Simulation summary

crystal  space group  functional  heat of formation [eV atom⁻¹]
AcB<sub>4</sub>O<sub>12</sub>V<sub>3</sub>  R3  r2SCAN+U  -2.8
SrLaZnGa intermetallic  F-43m  DFT (r2SCAN)  -0.4
V3Ni12Al  P4/mmm  DFT (r2SCAN)  -0.3
MgAg<sub>9</sub>Ga<sub>2</sub> intermetallic  P4/mmm  DFT (r2SCAN)  0.0
cadmium fluoride (CdF<sub>4</sub>)  C2/m  r2SCAN+rVV10  -1.5
C<sub>15</sub>H<sub>10</sub>O<sub>2</sub>  P-1  r2SCAN+rVV10  -0.1
C<sub>10</sub>H<sub>10</sub>N<sub>8</sub>O<sub>6</sub>S  C2/c  r2SCAN+rVV10  -0.4
cesium potassium gallium bromide (CsKGa<sub>2</sub>Br<sub>8</sub>)  R-3  r2SCAN+rVV10  -1.4